r2SCAN+rVV10 run on AgInSi2As4 [I-4] finished: magnetic moment per atom = 0.00 μ_B/atom
r²SCAN run on ZnAl12 [P6_3/m] finished: magnetic moment per atom = 0.00 μ_B/atom
r2SCAN+rVV10 run on Y2PtN2 [I4/mmm] finished: magnetic moment per atom = 0.00 μ_B/atom
r²SCAN run on Ni3InN [Cmcm] finished: magnetic moment per atom = 0.00 μ_B/atom
r2SCAN+rVV10 run on chalcopyrite AgAlS2 [I-42d] finished: magnetic moment per atom = 0.00 μ_B/atom
HSEsol run on Rb2BaCa2HfO6 [C2/m] finished: magnetic moment per atom = 0.00 μ_B/atom
HSEsol run on La3ThW6O24 [P1] finished: magnetic moment per atom = 0.00 μ_B/atom
r²SCAN run on ErY2CuO6 [C2/m] (remark: 4f moments left out) finished: magnetic moment per atom = 0.00 μ_B/atom
r2SCAN+rVV10 run on indium sesquiselenide [Cc] finished: magnetic moment per atom = 0.00 μ_B/atom
r²SCAN run on Na4Bi3TaO12 [R-3] finished: magnetic moment per atom = 0.00 μ_B/atom
r²SCAN run on YNb2C3 [P-3m1] finished: magnetic moment per atom = 0.00 μ_B/atom
OFR2 run on NiPd3Sb4 [P2/m] finished: magnetic moment per atom = 0.00 μ_B/atom
r²SCAN run on Y3Ge5 [P-62c] finished: magnetic moment per atom = 0.00 μ_B/atom
GGA-PBEsol run on Ni2ZnGaGe2 [R3m] finished: magnetic moment per atom = 0.00 μ_B/atom
r²SCAN run on Mn31ReN32 [Pm-3m] finished: magnetic moment per atom = 0.03 μ_B/atom
HSE06+D3 run on CsMo6O16F5 [C2] finished: magnetic moment per atom = 0.00 μ_B/atom
r²SCAN run on bismuth cobaltate [R3c] finished: magnetic moment per atom = 0.00 μ_B/atom
r²SCAN run on Tl2CuAsO4 [P2_1] finished: magnetic moment per atom = 0.00 μ_B/atom
r²SCAN run on Na3SbO [P1] finished: magnetic moment per atom = 0.00 μ_B/atom
r2SCAN+U run on YVO4 [I41/amd] finished: magnetic moment per atom = 0.00 μ_B/atom
r²SCAN run on NaBa2CoN3 [P21/m] finished: magnetic moment per atom = 0.00 μ_B/atom
r²SCAN run on TiMoAl2 [I4/mmm] finished: magnetic moment per atom = 0.00 μ_B/atom
r²SCAN run on TlIn5Hf2(BO3)8 [R-3] finished: magnetic moment per atom = 0.00 μ_B/atom
r2SCAN+rVV10 run on CsZr9N12 [C2/m] finished: magnetic moment per atom = 0.00 μ_B/atom